Calculated properties

Formula	Symmetry	Case	Theory	Result	measured
rhombohedral CBrAs	R3m	-1.5% biaxial strain in the (0001) plane, other dimensions held	r2SCANh	calculated smallest direct gap 3.967 eV	-
γ-SeO2	-	+5.4% shear strain between [001] and [100]	rev-vdW-DF2	calculated smallest direct gap 3.544 eV	-
orthorhombic Pb2SnS3	Pmmn	-0.5% biaxial strain in the (001) plane	rMS-RPBEl	calculated smallest direct gap 0.774 eV	-
orthorhombic Cs2Na2HfSe4	C222	on the lattice of Cs2Na2HfTe4	HSE	calculated smallest direct gap 3.323 eV	-
Zn4InAlO7	P63/mmc	-1.6% uniaxial strain along [1-100]	HSE06@PBE	calculated smallest direct gap 3.058 eV	-
rhombohedral InGaAl5Sb7	R3m	-	r²SCAN	calculated smallest direct gap 0.627 eV	-
trigonal Zr3TeS5	P31m	-	HSE12	calculated smallest direct gap 2.043 eV	-
orthorhombic SrPbPCl	Pmm2	-	GW (G₀W₀@PBE)	calculated smallest direct gap 2.076 eV; median energy of the optical transitions 4.792 eV	-
HgCd3Zn4Te8	R3m	-	DD-r2SCANH	calculated smallest direct gap 1.273 eV	-
monoclinic SiH3F	P21/c	+0.75% shear strain between [001] and [010]	HSE06+D3	calculated smallest direct gap 7.633 eV; energy relative to the unstrained cell -0.154 meV/atom; shear stress 0.015 GPa	-
orthorhombic BSF	Amm2	-	HSE06+D3	calculated smallest direct gap 4.067 eV	-
rhombohedral BaLaNO	R3m	-	HSE	calculated smallest direct gap 1.942 eV	-
tetragonal Cd2GeSiN4	I-42m	+3% biaxial strain in the (001) plane	HSE	calculated smallest direct gap 1.676 eV	-
monoclinic KAuCdS2	P2/c	-0.5% uniaxial strain along [100]	HSE	calculated smallest direct gap 3.492 eV; hole mass (harmonic mean over directions) 0.906 m_e; energy relative to the unstrained cell 0.416 meV/atom; uniaxial stress, positive in tension -0.129 GPa	-
monoclinic C3H3BrN2O3	P21/m	-1% biaxial strain in the (001) plane	r2SCAN+rVV10	calculated smallest direct gap 3.219 eV	-
trigonal Zr2TiSn2Se10	P3m1	-	HSE06+D3	calculated smallest direct gap 1.052 eV	-
monoclinic C4H4O2	P21	+3% biaxial strain in the (001) plane	GW (G₀W₀@PBEsol)	calculated smallest direct gap 6.897 eV	-
rhombohedral LaClAt2	R3m	+2% biaxial strain in the (0001) plane	N12-SX	calculated smallest direct gap 2.925 eV; hole mass (harmonic mean over directions) 0.522 m_e	-
rhombohedral ScInS2	R3m	-	HSE	calculated smallest direct gap 2.216 eV	-
Gd2S3-type Sc2O3	Pnma	-	HSE	calculated smallest direct gap 4.026 eV	Sc2O3 (Ia-3): band gap = 6.0 eV (approximate)
HfSn2Se6	-	sheet, on the lattice of HfSn2S6	HSE	calculated smallest direct gap 1.628 eV	-
orthorhombic PbZn3SSe3	Pmm2	+1% uniaxial strain along [010]	MN12-SX	calculated smallest direct gap 2.133 eV	-
monoclinic Ba2GeS3	C2/c	on the lattice of Sr2GeS3	HSE	calculated smallest direct gap 2.627 eV; median energy of the optical transitions 5.720 eV	-
orthorhombic BeMg2SeTe2	Imm2	-	HSE	calculated smallest direct gap 2.506 eV; hole mass (harmonic mean over directions) 0.657 m_e	-